First-principles data

1. Pt10In2CSe in Pmmm, orthorhombic: SevenNet-l3i5 (machine-learned potential) (remark: without LO-TO splitting) highest zone-center phonon 265 cm-1